First-principles data

heterostructure of Al2O3 on 4H-SiC with (0001) substrate orientation, O atom (bonded to 3 Al at 1.76 to 1.94 Å; 5.4 Å from the defect's centre; 2.9 Å into the amorphous Al2O3 from the interface at the Si face (0001) of 4H-SiC) at interstitial H (charge +1; 4.0 Å into the amorphous Al2O3 from the interface at the Si face (0001) of 4H-SiC) in a stack; r2SCAN ΔSCF on HSE06 geometries (remark: atoms' shifts narrowly missed their lab check; one small model of the interface); O 1s CLS vs. the same atom with the defect absent 0.32 eV
bare hexagonal La2O3(0001), surface O atom (bonded to 4 La; 1.0 Å below the adsorbate-free surface's top heavy atom) beside reacted acetylacetone (enol) (split into C5H7O2 (on La) and H (on O)), coverage 0.83 per nm²; HSE06 ΔSCF on r2SCAN+rVV10 geometries (remark: its lab check passed, but had no case like this; the substrate's O line converged slowly; other products may be lower; a little less sure, as it converged slowly); XPS chemical shift of O 1s from the substrate component -0.12 eV
(2×1)-reconstructed Ge(100) surface with one Ge–OH and one Ge–H per dimer, all Ge–OH on the same side of the row, O atom (in C5H2F6O2; bonded to H and C; accepting an H bond from O, donating an H bond to O) of reacted hexafluoroacetylacetone (enol) (turned into C5H3F6O3 (with OH from the slab, on Ge)), at a coverage of 0.78/nm²; PBEsol ΔSCF on r2SCAN+rVV10 geometries (remark: not checked against measurements; other products may be lower); O 1s XPS binding-energy shift w.r.t. O bonded to H and C in gas-phase 1,1,1,5,5,5-hexafluoro-2,4-pentanedione (Hhfac) -2.13 eV
amorphous indium gallium zinc oxide with an atomic ratio of In:Ga:Zn = 1:1:4, O atom (neighbours Ga at 1.84 Å (which has 4 O), Ga at 1.92 Å (3 O), Zn at 1.98 Å (5 O); 2.86 Å from the defect) at an O vacancy holding one H (charge -1; as H on metal; the missing O was bonded to 1 Ga and 2 Zn; nearest metals Ga at 1.6 Å, Zn at 1.7 Å, Zn at 2.3 Å, Zn at 3.1 Å and Zn at 3.2 Å); r2SCAN ΔSCF (remark: not checked against measurements; a learned potential made the glass; metals trap two of the electrons, and in HSE06 such forms are almost never as stable as charge +1; without the cell's charged background, about 0.2 eV higher per unit of positive charge); ΔBE(O 1s) relative to the O mean in the defect-free film -0.04 eV
SiO2(101) (α-cristobalite, single SiOH: 4.9 nm⁻²), O atom (in C10H10O3Sc; bonded to 2 O) of the adsorbed product of the step O-Sc(C5H5)2* + O3 → O-Sc(C5H5)(C5H5O3)* (earlier: ScCp3 binds at O-H and loses Cp as CpH), at a coverage of 0.61/nm²; r2SCAN ΔSCF on r2SCAN+rVV10 geometries (remark: not checked against measurements; the product may have lower forms; less sure, as electrons probably drifted into a level that the hole pulls down); core-level O 1s binding-energy shift relative to O bonded to 2 O in gaseous O3 -7.72 eV; ΔBE_fs(O 1s) relative to O bonded to 2 O in gas-phase O3 -2.90 eV
bare, unpassivated (10-10) GaN, O atom (bonded to H and C; donating an H bond to N) of intact adsorbed hexafluoroacetylacetone (enol), at a coverage of 1.01/nm²; HSE06 ΔSCF on r2SCAN+rVV10 geometries (remark: not checked against measurements; at best metastable, as a reacted form is lower); O 1s XPS binding-energy shift w.r.t. O bonded to H and C in gas-phase 1,1,1,5,5,5-hexafluoro-2,4-pentanedione (Hhfac) -3.96 eV
amorphous ZrO2 on amorphous SiO2, O atom (bonded to 1 Si at 1.64 Å and 2 Zr at 2.13 to 2.23 Å; 4.9 Å from the defect's centre; 0.1 Å into the amorphous ZrO2 from the interface) at an O vacancy (charge +1; spin moment 1 μB; 2.8 Å into the amorphous ZrO2 from the interface) in a stack; HSE06 ΔSCF (remark: atoms' shifts narrowly missed their lab check; one small model of the interface; the mean of any spin-split line; includes a wider rearrangement of the stack; atoms move off their sites); O 1s CLS vs. the same atom with the defect absent 0.90 eV
amorphous indium gallium zinc oxide with an atomic ratio of In:Ga:Zn = 3:2:1, hydroxyl's O at interstitial H (charge -1; with two electrons trapped on metals); r2SCAN ΔSCF (remark: a learned potential made the glass; without the cell's charged background, about 0.2 eV higher per unit of positive charge; most sites may ionize in a larger cell; some sites aren't minima in HSE06; some sites include a lasting rearrangement of the glass; most sites are probably less stable than at charge +1); site-averaged O 1s CLS (32 sites, site BE minus mean O BE in the defect-free film) 1.14 eV; lowest O 1s core-level shift among 32 sites, relative to the mean O 1s binding energy of the defect-free film 0.41 eV; O 1s BE shift vs. the defect-free film's O mean (highest of 32 sites) 2.40 eV; chemical shift of the O 1s binding energy with respect to its average in the defect-free film, averaged over the 9 O atoms bound to 2 In and 1 Ga 1.27 eV; chemical shift of the O 1s binding energy with respect to its average in the defect-free film, averaged over the 3 O atoms bound to 2 In and 1 Zn 1.23 eV; O 1s XPS binding-energy shift from the element's average in the defect-free film (mean over the 3 sites 3-fold coordinated by In) 1.07 eV
a-SiO2/a-InGaZnO4 stack (model 2), O atom (bonded to 1 H at 0.97 Å, 1 Si at 1.69 Å and 1 In at 2.25 Å; bonded to the added H; 0.8 Å into the amorphous SiO2 from the interface) at N on O's site with added H (charge +5; spin moment 1 μB; 0.9 Å into the amorphous InGaZnO4 from the interface) in a stack; r2SCAN ΔSCF on HSE06 geometries (remark: atoms' shifts narrowly missed their lab check; one small model of the interface; the mean of any spin-split line; includes a wider rearrangement of the stack; an unsure alignment; atoms move off their sites); O 1s CLS vs. the same atom with the defect absent 3.31 eV
SiO2 on Si0.75Ge0.25(001) strained to Si, O atom (bonded to 2 Si at 1.61 to 1.68 Å with an angle of 134°; 3.3 Å from the defect's centre; 0.8 Å into the amorphous SiO2 from the interface) at a Si dangling bond (backed by three Si) (charge -1; 0.5 Å into the Si0.75Ge0.25 from the interface) in a stack; HSE06 ΔSCF (remark: atoms' shifts narrowly missed their lab check; one small model of the interface; the alloy is an ordered stand-in); O 1s CLS vs. the same atom with the defect absent -0.58 eV
monoclinic ZrO2(-111) hydroxylated to 4.5 bridged OH groups/nm², O atom (bonded to C and Si, and to Zr of the surface; accepting an H bond from O; one of 3 alike) of intact adsorbed Si(nPr)(OMe)3, at a coverage of 0.75/nm²; r2SCAN ΔSCF on r2SCAN+rVV10 geometries (remark: not checked against measurements; a bond of the surface opens); core-level O 1s binding-energy shift (relative to O bonded to C and Si in gaseous Si(nPr)(OMe)3) -0.36 eV; initial-state part of the O 1s shift (relative to O bonded to C and Si in gaseous Si(nPr)(OMe)3) 1.21 eV; final-state (screening) part of the O 1s shift (relative to O bonded to C and Si in gaseous Si(nPr)(OMe)3) -1.57 eV
non-crystalline In2O3, O atom (neighbours In at 2.05 Å (which has 4 O), In at 2.14 Å (4 O), In at 2.24 Å (6 O), In at 2.51 Å (6 O); 1.92 Å from the defect) at an O vacancy with one H 3.8 Å away (charge -1; as H on metal; the missing O was bonded to 3 In; the metals nearest to the vacant site are In at 1.8 Å, In at 1.9 Å, In at 2.2 Å, In at 3.5 Å and In at 3.5 Å); LAK ΔSCF on r2SCAN geometries (remark: not checked against measurements; a learned potential made the glass; it may ionize in a larger cell; metals trap two of the electrons, and in HSE06 such forms are almost never as stable as charge +1; without the cell's charged background, about 0.2 eV higher per unit of positive charge); ΔBE(O 1s) relative to the O mean in the defect-free film -0.37 eV